r2SCAN run on TaZr2CN2 (No. 139) finished: mass density = 9.49 g cm⁻³, formation energy with respect to competing phases = 48 meV atom⁻¹, cohesive energy Ec = 7.55 eV per atom, Fermi-level density of states = 0.28 per eV per atom
r2SCAN run on LiAuO2 (P42/mmc) finished: mass density = 8.35 g cm⁻³, formation energy with respect to competing phases = -88 meV atom⁻¹, cohesive energy Ec = 3.66 eV per atom
r2SCAN+U run on TiRhCl6 (No. 5) finished: mass density = 3.14 g cm⁻³, formation energy with respect to competing phases = 8 meV atom⁻¹
r2SCAN run on Sr4NaSiS4 (No. 50) finished: mass density = 3.28 g cm⁻³, formation energy with respect to competing phases = 25 meV atom⁻¹, cohesive energy Ec = 4.43 eV per atom
r2SCAN run on Be3Ge2SiAs6 (No. 43) finished: mass density = 4.61 g cm⁻³, formation energy with respect to competing phases = 1 meV atom⁻¹, cohesive energy Ec = 3.68 eV per atom
r2SCAN run on Ti6KC4O4 (No. 11) finished: mass density = 4.05 g cm⁻³, cohesive energy Ec = 6.66 eV per atom, Fermi-level density of states = 0.126 per eV per atom
r2SCAN+rVV10 run on CaPr2Sc2O7 (Cmc21) finished: mass density = 5.30 g cm⁻³
r2SCAN+U run on Sr2FeTiO6 (P4/mmm) finished: mass density = 5.32 g cm⁻³, formation energy with respect to competing phases = 3 meV atom⁻¹, Fermi-level density of states = 0.06 per eV per atom
r2SCAN+rVV10 run on Hf4TlTe5 (No. 187) finished: mass density = 10.18 g cm⁻³, cohesive energy Ec = 4.92 eV per atom, Fermi-level density of states = 0.35 per eV per atom
r2SCAN run on GaPd2Si (No. 11) finished: mass density = 8.52 g cm⁻³, cohesive energy Ec = 4.50 eV per atom, Fermi-level density of states = 0.232 per eV per atom
r2SCAN run on Ca7Ag24LiF48 (No. 1) finished: mass density = 5.45 g cm⁻³, formation energy with respect to competing phases = 48 meV atom⁻¹, cohesive energy Ec = 3.63 eV per atom
r2SCAN+rVV10 run on Bi4NbBa4 (No. 137) finished: mass density = 6.46 g cm⁻³, formation energy with respect to competing phases = 164 meV atom⁻¹, cohesive energy Ec = 3.69 eV per atom
r2SCAN run on AlHf3C2 (No. 12) finished: mass density = 11.01 g cm⁻³, formation energy with respect to competing phases = 21 meV atom⁻¹, cohesive energy Ec = 7.20 eV per atom, Fermi-level density of states = 0.24 per eV per atom [lab value: AlHf3C2 (P63/mmc): density 10.65 g/cm³ (theoretical density from lattice parameters)]
r2SCAN run on Sc3RhO6 (R-3) finished: mass density = 4.77 g cm⁻³, formation energy with respect to competing phases = 5 meV atom⁻¹, cohesive energy Ec = 6.57 eV per atom
r2SCAN run on Al2MgSi10O24 (No. 8) finished: mass density = 1.59 g cm⁻³, formation energy with respect to competing phases = 67 meV atom⁻¹, cohesive energy Ec = 6.35 eV per atom
r2SCAN run on CoCrP (No. 189) finished: mass density = 6.85 g cm⁻³, formation energy with respect to competing phases = 15 meV atom⁻¹, cohesive energy Ec = 4.41 eV per atom, Fermi-level density of states = 0.68 per eV per atom
r2SCAN+rVV10 run on Nb3I6F (No. 64) finished: mass density = 5.19 g cm⁻³, cohesive energy Ec = 3.90 eV per atom
r2SCAN+rVV10 run on ZrTi3N4 (Pm-3m) finished: mass density = 5.93 g cm⁻³, formation energy with respect to competing phases = 75 meV atom⁻¹, cohesive energy Ec = 6.94 eV per atom, Fermi-level density of states = 0.41 per eV per atom
r2SCAN+rVV10 run on WGa2N4 (No. 148) finished: mass density = 6.61 g cm⁻³, formation energy with respect to competing phases = 118 meV atom⁻¹, cohesive energy Ec = 5.32 eV per atom
r2SCAN run on Al2SbP (I-42d) finished: mass density = 3.50 g cm⁻³, formation energy with respect to competing phases = 40 meV atom⁻¹, cohesive energy Ec = 3.75 eV per atom
r2SCAN+rVV10 run on Tl5GaS4 (Pmmn) finished: mass density = 7.00 g cm⁻³, formation energy with respect to competing phases = 51 meV atom⁻¹, cohesive energy Ec = 3.22 eV per atom
r2SCAN+U run on W4O21P4 (No. 1) finished: mass density = 5.14 g cm⁻³, formation energy with respect to competing phases = 60 meV atom⁻¹
PBEsol run on NbRbO3 (No. 221) finished: mass density = 5.76 g cm⁻³, formation energy with respect to competing phases = 37 meV atom⁻¹
r2SCAN run on Fe16CdSr16Ba7N32 (No. 1) finished: mass density = 4.67 g cm⁻³, cohesive energy Ec = 4.40 eV per atom